Computed values

the gas-phase ion-pair formation e⁻ + SeO2Br2 → SeOBr2⁺ + O⁻ + e⁻
functional: ωB97M-V//ωB97X-D3(BJ)
remark: not checked against measurements; unsure, as CCSD(T) disagrees
minimum energy thermochemically required for the reaction at 0 K: 11.03 eV

coherent periodic TiO2/HfO2 multilayer in the anatase structure with (001)-oriented layers, 2/2 periodicity in cation planes, stress-free P21/m structure, ideal anatase frame with a ≤ b
functional: DFT-PBEsol
remark: not checked against measurements
lattice constant a: 3.867 Å
unit-cell edge length b: 3.912 Å
c: 10.019 Å
volume per f.u.: 37.88 Å³
largest absolute difference between a cell angle and 90°: 1.8 °

amorphous In-Ga-Zn-O (In:Ga:Zn = 2:1:1), O atom (bonded to 2 In and 1 Zn at 1.93 to 2.07 Å), pristine, quenched model 7
functional: DFT (r2SCAN)
remark: such values missed their lab check; a learned potential made the glass
nuclear quadrupole coupling constant C_Q of ¹⁷O: 4.45 MHz
asymmetry parameter η of the electric field gradient tensor: 0.70

gaseous MoO2(acac)2, name: bis(acetylacetonato)dioxomolybdenum
functional: PBE0-D3(BJ)//ωB97X-D3(BJ)
remark: not checked against measurements
IP_vert: 8.55 eV
adiabatic ionisation energy: 8.06 eV
EA_vert: 0.78 eV
adiabatic electron affinity (EA_a): 1.24 eV
VDE (anion): 1.82 eV

tungsten silicide (WSi2), (4 3 -3) surface, C11b structure, unreconstructed, vicinal to (110)
functional: DFT-PBEsol
remark: not checked against measurements
γ_surf: 2.7 J m-2

β-Si3N4 (space group P6_3/m), complex of the O interstitial and Hf replacing Si, charge -2, C1 but nearly Cs symmetry, atom: the defect's O, with 1 Si and 1 Hf as neighbours
functional: DFT (r2SCAN)
largest wavenumber from the one-atom partial Hessian (rest of the lattice frozen): 823 cm-1
single-atom vibrational frequency along the axis of intermediate stiffness with all other atoms frozen: 482 cm-1
lowest vibrational wavenumber from the single-atom partial Hessian (all other atoms frozen): 276 cm-1

Ru(0001)-p(2×2)-O (θ = 1/4, hcp sites), C atom (bonded to 3 H and Si; C-Si 1.87 Å; one of 3 alike) of intact adsorbed SiMe4, surface coverage 0.99 nm⁻²
functional: RPBE ΔSCF on r2SCAN+rVV10 geometries
remark: its lab check passed, but had no case like this; the hole is probably overscreened in this small cell
C 1s binding energy (referenced to the Fermi level, calibrated to one measured line): 283.95 eV

zirconium boride (ZrB2) (space group P6/mmm), Ru diffusion via vacancies, replacing zirconium, paired with a vacancy on the Zr sublattice, rich limits from elemental solids or vacancy formation energy falling to zero, secondary compounds ignored
functional: RPBE on r2SCAN geometries
remark: the same calculation in r2SCAN missed its lab check; may not be converged with the cell's size; an upper bound; diffusion in real samples may be far faster
Zr-rich activation energy for diffusion via equilibrium vacancies: 9.32 eV
B-rich activation energy for diffusion via equilibrium vacancies: 6.33 eV